Calculated properties

[MACE-MPA-0+D3(BJ) (machine-learned potential)] Hf₃S₂Se₃Te (Cm), neutral Te-on-Se antisite defect (site 1 of 3), 27-atom cell, from the pure elements: formation energy = 0.89 eV
[GGA-PBEsol] CsMg₂Cd₂As₃ (Pmmm), neutral As self-interstitial, 32-atom cell, from the pure elements: formation energy = 2.02 eV
[DFT-LDA] CaPS3, neutral P vacancy in a sheet, 40-atom cell, from the pure elements (remark: doubtful: it includes the strain energy of another functional's geometry): formation energy = 3.83 eV
[DFT-LDA] BaSr₂AlO (Pmmm), neutral O vacancy, 30-atom cell, from the pure elements: formation energy = 7.07 eV
[GGA-PBEsol] Mg₄Ni₅Sn₆ (Cm), neutral Mg vacancy (site 3 of 4), 45-atom cell, from the pure elements: formation energy = 2.13 eV
[SOGGA11] ZrPd9Sb2 (P4/mmm), neutral Pd vacancy (site 3 of 4), 24-atom cell, from the pure elements: formation energy = 1.02 eV
[HSE] ScHfPt (Pnma), neutral Sc-on-Pt antisite defect, 24-atom cell, from the pure elements (remark: doubtful: it includes the strain energy of another functional's geometry): formation energy = 5.70 eV
[SevenNet-l3i5 (machine-learned potential)] MgAuSe2O6 (P-1), neutral O vacancy (2-fold site), 30-atom cell, from the pure elements: formation energy = 1.29 eV
[HSE] Ti5Ta3C4 (Cm), neutral C vacancy (next to 1 Ta and 5 Ti), 24-atom cell, from the pure elements (remark: doubtful: it includes the strain energy of another functional's geometry): formation energy = 3.06 eV
[BEEF-vdW] Ti2S3 (P-31c), neutral S interstitial, 40-atom cell, Ti-rich (remark: doubtful: it includes the strain energy of another functional's geometry): formation energy = 5.18 eV
[HSE] Sr₂Rh₃PtGa₄ (P4̄m2), neutral Pt-on-Ga antisite defect (site 2 of 3), 30-atom cell, from the pure elements (remark: doubtful: it includes the strain energy of another functional's geometry): formation energy = 0.84 eV
[rev-vdW-DF2] In₃Ga₃N₄As₂ (Cm), neutral In vacancy (next to 1 N), 36-atom cell, from the pure elements (remark: doubtful: it includes the strain energy of another functional's geometry): formation energy = -0.63 eV
[r²SCAN] Mo2VSnS8 (P3m1), neutral Mo vacancy (site 2 of 2), 36-atom cell, from the pure elements (remark: doubtful: it includes the strain energy of another functional's geometry): formation energy = 5.94 eV
[DFT-LDA] TaNbMo₂S₈ (Pmm2), neutral Mo vacancy (site 1 of 2), 24-atom cell, from the pure elements (remark: doubtful: it includes the strain energy of another functional's geometry): formation energy = 6.72 eV
[DFT-LDA] La₅Ru₂Sn (Fmmm), neutral O in an interstitial position, 32-atom cell, from the pure elements (remark: doubtful: it includes the strain energy of another functional's geometry): formation energy = -5.80 eV
[r²SCAN] Hg₃Zn₅S₆Se₂ (P3m1), neutral Se vacancy (site 1 of 2), 48-atom cell, from the pure elements: formation energy = 0.64 eV
[rMS-RPBEl] Y4Ag3Ga (R-3m), neutral Y vacancy (next to 7 Ag and 1 Ga), 32-atom cell, from the pure elements (remark: doubtful: it includes the strain energy of another functional's geometry): formation energy = 2.14 eV
[HSE] LaCuO₃ (P2₁/c), neutral O vacancy (site 3 of 3), 40-atom cell, from the pure elements: formation energy = 1.27 eV
[rMS-RPBEl] In2GaSb3 (P3m1), neutral Sb vacancy (site 3 of 6), 36-atom cell, from the pure elements (remark: doubtful: it includes the strain energy of another functional's geometry): formation energy = 2.24 eV
[DFT-LDA] Ba₃ZrRu₂O₉ (P6₃/mmc), neutral Ba vacancy (site 2 of 2), 30-atom cell, from the pure elements (remark: doubtful: it includes the strain energy of another functional's geometry): formation energy = 6.94 eV
[LAK] PbSn₂SSe₂ (I4/mmm), neutral Sn vacancy, 30-atom cell, from the pure elements (remark: doubtful: it includes the strain energy of another functional's geometry): formation energy = -0.21 eV
[r²SCAN+D3(BJ)-ATM] YAlO₂S (P4mm), neutral S vacancy, 40-atom cell, from the pure elements: formation energy = 5.23 eV
[MACE-MPA-0 (machine-learned potential)] RbFeSe₂ (C2/c), neutral Se vacancy, 32-atom cell, from the pure elements: formation energy = 1.67 eV
[HSE] KInO₂ (R3̄m), neutral K vacancy, 28-atom cell, from the pure elements (remark: doubtful: it includes the strain energy of another functional's geometry): formation energy = 3.92 eV